DFT results

crystal  system  theory  remark  result
bare Ru(0001) versus amorphous SiO2 with 4.1 OH per nm²  initial uptake of tricarbonyl(trimethylenemethane)ruthenium after the inhibitor benzenethiol (100 Pa; a full layer wherever it stays), precursor at 10 Pa  transition-state theory on optB88-vdW//r2SCAN+rVV10 (no better than guessing on published processes)  r2SCAN+rVV10 missed its lab check on sticking probabilities; first steps on ideal surfaces, not a film's selectivity; one patch of a glass that a learned potential made; the limits are for a further step that takes 1 s or no time; the reference surface relaxed to a lower form; the slab has a lower form; this approach missed its lab check on selectivity; uptake on Ru(0001) is rough  lower bound on log10 of the ratio of uptake rates, Ru(0001) to SiO2, at 250 °C -3.0; lower bound on log10 of the ratio of uptake rates, Ru(0001) to SiO2, at 350 °C -2.4; log10(uptake rate on Ru(0001) / uptake rate on SiO2) at 250 °C, upper limit -0.7; log10(uptake rate on Ru(0001) / uptake rate on SiO2) at 350 °C, upper limit 1.5
free-standing (011) slab of polar orthorhombic (Pca21) Hf0.5Zr0.5O2 with 8 cation layers  polarization along the c axis, alternating Hf/Zr layers, coverage of 4 H2O per 37 Å² on each surface  one-shot HSE06 on r2SCAN+rVV10 orbitals and geometries  this method missed its lab check; some molecules are loosely bound and turn easily; sensitive to the arrangement of H; the k-mesh can miss a band edge  IE from the bulk valence band edge (P⁺ face) 5.67 eV; IE from the bulk valence band edge (P⁻ face) 7.55 eV
gas-phase dissociative electron attachment e⁻ + CoMe(CO) → Co(CO)⁻ + CH3  -  B2GP-PLYP-D3(BJ)//ωB97X-D3(BJ)  not checked against measurements  reaction threshold energy from thermochemistry at 0 K 2.20 eV
SiCl3I* → SiCl2I* + Cl* on the Si-terminated tetragonal MoSi2(112) surface  -  RPBE//rev-vdW-DF2  not checked against measurements  energy of reaction with all species adsorbed separately -1.40 eV